[r²SCAN] hexagonal lanthanum oxide (P-3m1), pair made of La-site Hf and La-site Si (Hf_{La}–Si_{La}), in its lowest form at each charge (remark: not checked against measurements): lowest principal value of the elastic dipole (positive if it expands the crystal) (charge +2, Fermi level at the valence band top) = -23.3 eV, middle principal value of the elastic dipole (positive if it expands the crystal) (charge +2, Fermi level at the valence band top) = -18.8 eV, highest principal value of the elastic dipole (positive if it expands the crystal) (charge +2, Fermi level at the valence band top) = 3.5 eV
[DD-r2SCAN] monoclinic zirconia, pair made of Zr-site Ti and a vacant O site (Ti_{Zr}–Va_{O}), in its lowest form at each charge (remark: the supercell may bias an open shell's anisotropy; not checked against measurements): lowest principal value of the elastic dipole (positive if it expands the crystal) (charge +1, Fermi level at the valence band top) = -10.4 eV, middle principal value of the elastic dipole (positive if it expands the crystal) (charge +1, Fermi level at the valence band top) = -3.5 eV, highest principal value of the elastic dipole (positive if it expands the crystal) (charge +1, Fermi level at the valence band top) = -2.0 eV
[DD-r2SCAN] 4H-silicon carbide (P63mc), pair made of Si-site Al and C-site F (Al_{Si}–F_{C}), in its lowest form at each charge (remark: not checked against measurements): lowest principal value of the elastic dipole (positive if it expands the crystal) (charge +2, Fermi level at the valence band top) = 4.6 eV, middle principal value of the elastic dipole (positive if it expands the crystal) (charge +2, Fermi level at the valence band top) = 9.6 eV, highest principal value of the elastic dipole (positive if it expands the crystal) (charge +2, Fermi level at the valence band top) = 13.9 eV
[DD-r2SCAN] α-alumina, pair made of Al-site Mg and Al-site Zr (Mg_{Al}–Zr_{Al}), in its lowest form at each charge (remark: not checked against measurements): lowest principal value of the elastic dipole (positive if it expands the crystal) (charge 0) = 21.3 eV, middle principal value of the elastic dipole (positive if it expands the crystal) (charge 0) = 25.3 eV, highest principal value of the elastic dipole (positive if it expands the crystal) (charge 0) = 27.7 eV
[DD-r2SCAN] c-silicon, pair made of As on a lattice site and S on a lattice site (As_{Si}–S_{Si}), in its lowest form at each charge: lowest principal value of the elastic dipole (positive if it expands the crystal) (charge +1, Fermi level at the valence band top) = -3.5 eV, middle principal value of the elastic dipole (positive if it expands the crystal) (charge +1, Fermi level at the valence band top) = -3.5 eV, highest principal value of the elastic dipole (positive if it expands the crystal) (charge +1, Fermi level at the valence band top) = 13.6 eV
[DD-r2SCAN] C-type yttrium oxide, pair made of Y-site Ge and Y-site Ge (Ge_{Y}–Ge_{Y}), in its lowest form at each charge (remark: not checked against measurements): lowest principal value of the elastic dipole (positive if it expands the crystal) (charge 0) = -9.9 eV, middle principal value of the elastic dipole (positive if it expands the crystal) (charge 0) = -5.1 eV, highest principal value of the elastic dipole (positive if it expands the crystal) (charge 0) = -3.2 eV
[DD-r2SCAN] low quartz (silica), pair made of Si-site As and Si-site C (As_{Si}–C_{Si}), in its lowest form at each charge (remark: not checked against measurements): lowest principal value of the elastic dipole (positive if it expands the crystal) (charge +1, Fermi level at the valence band top) = -8.7 eV, middle principal value of the elastic dipole (positive if it expands the crystal) (charge +1, Fermi level at the valence band top) = -6.6 eV, highest principal value of the elastic dipole (positive if it expands the crystal) (charge +1, Fermi level at the valence band top) = 0.6 eV
[HSE] monoclinic hafnium oxide, pair made of Hf-site Sr and Hf-site Ta (Sr_{Hf}–Ta_{Hf}), in its lowest form at each charge (remark: the supercell may bias an open shell's anisotropy; not checked against measurements): lowest principal value of the elastic dipole (positive if it expands the crystal) (charge -2, Fermi level at the valence band top) = 9.4 eV, middle principal value of the elastic dipole (positive if it expands the crystal) (charge -2, Fermi level at the valence band top) = 14.7 eV, highest principal value of the elastic dipole (positive if it expands the crystal) (charge -2, Fermi level at the valence band top) = 23.2 eV
[DD-r2SCAN] β-silicon nitride, pair made of N-site C and Si-site Mg (C_{N}–Mg_{Si}), in its lowest form at each charge (remark: the pair may not be bound; the supercell may bias an open shell's anisotropy; not checked against measurements): lowest principal value of the elastic dipole (positive if it expands the crystal) (charge -2, Fermi level at the valence band top) = 16.0 eV, middle principal value of the elastic dipole (positive if it expands the crystal) (charge -2, Fermi level at the valence band top) = 22.6 eV, highest principal value of the elastic dipole (positive if it expands the crystal) (charge -2, Fermi level at the valence band top) = 29.0 eV
[r²SCAN] wurtzite aluminum nitride (P63mc), pair made of Al-site Ge and N-site S (Ge_{Al}–S_{N}), in its lowest form at each charge (remark: not checked against measurements): lowest principal value of the elastic dipole (positive if it expands the crystal) (charge -1, Fermi level at the valence band top) = 26.9 eV, middle principal value of the elastic dipole (positive if it expands the crystal) (charge -1, Fermi level at the valence band top) = 27.8 eV, highest principal value of the elastic dipole (positive if it expands the crystal) (charge -1, Fermi level at the valence band top) = 32.2 eV
[r²SCAN] fluorite calcium fluoride, pair made of F-site O and Ca-site Y (O_{F}–Y_{Ca}), in its lowest form at each charge (remark: the supercell may bias an open shell's anisotropy; not checked against measurements): lowest principal value of the elastic dipole (positive if it expands the crystal) (charge +1, Fermi level at the valence band top) = -1.3 eV, middle principal value of the elastic dipole (positive if it expands the crystal) (charge +1, Fermi level at the valence band top) = 2.4 eV, highest principal value of the elastic dipole (positive if it expands the crystal) (charge +1, Fermi level at the valence band top) = 3.0 eV
[DD-r2SCAN] hafnium silicate (I41/amd), pair made of Si-site Al and Si-site B (Al_{Si}–B_{Si}), in its lowest form at each charge (remark: the pair may not be bound; not checked against measurements): lowest principal value of the elastic dipole (positive if it expands the crystal) (charge -2, Fermi level at the valence band top) = -1.9 eV, middle principal value of the elastic dipole (positive if it expands the crystal) (charge -2, Fermi level at the valence band top) = -1.6 eV, highest principal value of the elastic dipole (positive if it expands the crystal) (charge -2, Fermi level at the valence band top) = 1.5 eV
[HSE] ordered Hf0.5Zr0.5O2 (Pc), pair made of Zr-site La and O-site N (La_{Zr}–N_{O}), an ordered alloy, in its lowest form at each charge (remark: not checked against measurements): lowest principal value of the elastic dipole (positive if it expands the crystal) (charge 0) = 11.1 eV, middle principal value of the elastic dipole (positive if it expands the crystal) (charge 0) = 18.9 eV, highest principal value of the elastic dipole (positive if it expands the crystal) (charge 0) = 21.2 eV
[HSE] CuAu-I ordered InGaAs2 (P-4m2), Si on In's site next to a vacancy of In, an ordered alloy, in its lowest form at each charge (remark: not checked against measurements): lowest principal value of the elastic dipole (positive if it expands the crystal) (charge -1, Fermi level at the valence band top) = -23.3 eV, middle principal value of the elastic dipole (positive if it expands the crystal) (charge -1, Fermi level at the valence band top) = -13.6 eV, highest principal value of the elastic dipole (positive if it expands the crystal) (charge -1, Fermi level at the valence band top) = -13.3 eV
[r²SCAN] alpha-beryllium oxide, Ni in an interstitial position (Ni_{i}), in the lowest form on its migration path (remark: a rival form or path lies close; not checked against measurements): lowest principal value of the elastic dipole (positive if it expands the crystal) (charge 0) = 18.5 eV, middle principal value of the elastic dipole (positive if it expands the crystal) (charge 0) = 26.0 eV, highest principal value of the elastic dipole (positive if it expands the crystal) (charge 0) = 28.0 eV
[HSE] zirconium silicate (I41/amd), Fe in an interstitial position (Fe_{i}), in the lowest form on its migration path (remark: the supercell may bias an open shell's anisotropy; not checked against measurements): lowest principal value of the elastic dipole (positive if it expands the crystal) (charge +3, Fermi level at the valence band top) = 13.1 eV, middle principal value of the elastic dipole (positive if it expands the crystal) (charge +3, Fermi level at the valence band top) = 13.4 eV, highest principal value of the elastic dipole (positive if it expands the crystal) (charge +3, Fermi level at the valence band top) = 23.3 eV
[DD-r2SCAN] cubic zinc telluride, pair made of a vacant Te site and a vacant Te site (Va_{Te}–Va_{Te}), in its lowest form at each charge (remark: not checked against measurements): lowest principal value of the elastic dipole (positive if it expands the crystal) (charge 0) = -11.5 eV, middle principal value of the elastic dipole (positive if it expands the crystal) (charge 0) = -7.6 eV, highest principal value of the elastic dipole (positive if it expands the crystal) (charge 0) = -3.6 eV
[HSE] wurtzite ZnO (P63mc), Se on O's site, in its lowest form at each charge (remark: not checked against measurements): lowest principal value of the elastic dipole (positive if it expands the crystal) (charge 0) = 14.3 eV, middle principal value of the elastic dipole (positive if it expands the crystal) (charge 0) = 14.3 eV, highest principal value of the elastic dipole (positive if it expands the crystal) (charge 0) = 14.6 eV
[HSEsol] rutile SnO2 (P42/mnm), Sc on Sn's site, in its lowest form at each charge (remark: the supercell may bias an open shell's anisotropy; not checked against measurements): lowest principal value of the elastic dipole (positive if it expands the crystal) (charge +1, Fermi level at the valence band top) = -2.5 eV, middle principal value of the elastic dipole (positive if it expands the crystal) (charge +1, Fermi level at the valence band top) = 5.9 eV, highest principal value of the elastic dipole (positive if it expands the crystal) (charge +1, Fermi level at the valence band top) = 12.7 eV
[GGA-PBEsol] c-boron nitride, Pt in an interstitial position (Pt_{i}), in the lowest form on its migration path (remark: not checked against measurements): lowest principal value of the elastic dipole (positive if it expands the crystal) (charge 0) = 45.7 eV, middle principal value of the elastic dipole (positive if it expands the crystal) (charge 0) = 47.8 eV, highest principal value of the elastic dipole (positive if it expands the crystal) (charge 0) = 78.0 eV
[r²SCAN] α-quartz GeO2 (P3121), Hf on Ge's site next to a vacancy of Ge, in its lowest form at each charge (remark: the supercell may bias an open shell's anisotropy; depends on the cell's size; not checked against measurements): lowest principal value of the elastic dipole (positive if it expands the crystal) (charge -1, Fermi level at the valence band top) = -13.5 eV, middle principal value of the elastic dipole (positive if it expands the crystal) (charge -1, Fermi level at the valence band top) = 0.5 eV, highest principal value of the elastic dipole (positive if it expands the crystal) (charge -1, Fermi level at the valence band top) = 10.5 eV
[r²SCAN] cubic boron arsenide (F-43m), pair made of an As-on-B antisite and B-site Be (As_{B}–Be_{B}), in its lowest form at each charge (remark: not checked against measurements): lowest principal value of the elastic dipole (positive if it expands the crystal) (charge +1, Fermi level at the valence band top) = 18.5 eV, middle principal value of the elastic dipole (positive if it expands the crystal) (charge +1, Fermi level at the valence band top) = 19.9 eV, highest principal value of the elastic dipole (positive if it expands the crystal) (charge +1, Fermi level at the valence band top) = 20.3 eV
[HSE] zinc-blende GaAs (F-43m), Sc on Ga's site next to a vacancy of Ga, in the lowest form on its migration path (remark: a rival form or path lies close; the same calculation in r2SCAN missed its lab check): lowest principal value of the elastic dipole (positive if it expands the crystal) (charge -3, Fermi level at the valence band top) = -2.5 eV, middle principal value of the elastic dipole (positive if it expands the crystal) (charge -3, Fermi level at the valence band top) = -0.9 eV, highest principal value of the elastic dipole (positive if it expands the crystal) (charge -3, Fermi level at the valence band top) = -0.6 eV
[RPBE] θ-tantalum nitride (P-6m2), pair made of Ta-site Cr and a vacant Ta site (Cr_{Ta}–Va_{Ta}), in the lowest form on its migration path (remark: not checked against measurements): lowest principal value of the elastic dipole (positive if it expands the crystal) = -31.4 eV, middle principal value of the elastic dipole (positive if it expands the crystal) = -11.2 eV, highest principal value of the elastic dipole (positive if it expands the crystal) = -7.9 eV
[DD-r2SCAN] C-type scandium oxide, pair made of Sc-site Mg and Sc-site Mg (Mg_{Sc}–Mg_{Sc}), in its lowest form at each charge (remark: the pair may not be bound; not checked against measurements): lowest principal value of the elastic dipole (positive if it expands the crystal) (charge -2, Fermi level at the valence band top) = -2.1 eV, middle principal value of the elastic dipole (positive if it expands the crystal) (charge -2, Fermi level at the valence band top) = -1.2 eV, highest principal value of the elastic dipole (positive if it expands the crystal) (charge -2, Fermi level at the valence band top) = -0.3 eV
[DD-r2SCAN] Si2N2O (Cmc21), N on O's site next to N on O's site, in its lowest form at each charge (remark: not checked against measurements): lowest principal value of the elastic dipole (positive if it expands the crystal) (charge +2, Fermi level at the valence band top) = 1.3 eV, middle principal value of the elastic dipole (positive if it expands the crystal) (charge +2, Fermi level at the valence band top) = 3.4 eV, highest principal value of the elastic dipole (positive if it expands the crystal) (charge +2, Fermi level at the valence band top) = 16.6 eV